Computed values

compound, symmetry, case, functional, remark, result
o-HfO2, "Pca2_1, orthorhombic", "Al_{Hf}–Y_{Hf} pair, charge -1, spin 1/2, about C1 symmetry, nucleus: O with 2 Hf at 2.05 to 2.09 Å and 1 Y at 2.13 Å, 2.93 Å from the atom with the most spin", HSE06, "this charge is never the stable one; the electron may be partly the host's own; the sign means little, as η is near 1", quadrupole coupling eQVzz/h of ¹⁷O 1.52 MHz; field-gradient asymmetry η 0.93
β-Ga2O3, C2/m, "Ca on Ga's site next to Li on Ga's site, charge 0, spin 1/2, on the Ga site with 4 O at a mean 1.84 Å and the Ga site with 6 O at a mean 2.00 Å, about C1 symmetry, nucleus: O with 3 Ga at 1.84 to 1.94 Å, 2.57 Å from the atom with the most spin", r²SCAN on HSE06 geometries, -, quadrupole coupling eQVzz/h of ¹⁷O 6.90 MHz; net spin on the atom (in its Voronoi cell) 0.015 electrons
monoclinic ZrO2, "P2_1/c, monoclinic", "vanadium replacing zirconium, charge 0, spin 1/2, about C1 symmetry, nucleus: O with 1 V at 1.87 Å and 2 Zr at 2.09 to 2.18 Å, 1.87 Å from the atom with the most spin", r²SCAN on HSE06 geometries, -, quadrupole coupling eQVzz/h of ¹⁷O -2.18 MHz; net spin on the atom (in its Voronoi cell) 0.014 electrons
corundum (Al2O3), -, "Hf_{Al}–O_{i} pair, charge +2, spin 1/2, about C1 symmetry, nucleus: O with 1 O at 1.35 Å and 3 Al at 1.90 to 2.14 Å, 1.35 Å from the atom with the most spin", r²SCAN on HSE06 geometries, -, quadrupole coupling eQVzz/h of ¹⁷O -16.2 MHz; net spin on the atom (in its Voronoi cell) 0.134 electrons
InGaZnO4, "P2/m, monoclinic", "Rh_{Ga} center, Ga and Zn ordered in rows, charge -1, spin 1/2, about Cs symmetry, nucleus: O with 1 Ga at 1.81 Å, 2 Zn at 1.95 to 2.19 Å and 1 Rh at 2.09 Å, 2.09 Å from the atom with the most spin, mean of 2 alike", r²SCAN on HSE06 geometries, -, quadrupole coupling eQVzz/h of ¹⁷O 4.09 MHz; net spin on the atom (in its Voronoi cell) 0.029 electrons
cubic Y2O3, -, "Ge_{Y}–Hf_{Y} pair, charge -1, spin 1/2, on the Y site with 6 O at a mean 2.28 Å and the Y site with 6 O at a mean 2.28 Å, about C1 symmetry, nucleus: O with 1 Hf at 2.05 Å and 2 Y at 2.26 to 2.27 Å, 3.18 Å from the atom with the most spin", DD-PBE0 on HSE06 geometries, "the sign means little, as η is near 1", quadrupole coupling eQVzz/h of ¹⁷O 0.97 MHz
c-In2O3, -, "Ga_{In}–Zn_{In} pair, charge 0, spin 1/2, on the In site with 6 O at a mean 2.18 Å and the In site with 6 O at a mean 2.19 Å, about C1 symmetry, nucleus: O with 4 In at 2.13 to 2.27 Å, 2.71 Å from the atom with the most spin", r²SCAN on HSE06 geometries, "a lower, rearranged state exists", quadrupole coupling eQVzz/h of ¹⁷O -1.16 MHz; net spin on the atom (in its Voronoi cell) 0.080 electrons
HfZrO4, "Pc, monoclinic", "Rh_{Hf} center, polar orthorhombic phase, Hf and Zr in alternate (001) planes, charge 0, spin 1/2, about C1 symmetry, nucleus: O with 1 Rh at 1.94 Å and 2 Zr at 2.06 to 2.21 Å, 1.94 Å from the atom with the most spin", r²SCAN on HSE06 geometries, -, quadrupole coupling eQVzz/h of ¹⁷O -6.47 MHz; net spin on the atom (in its Voronoi cell) 0.072 electrons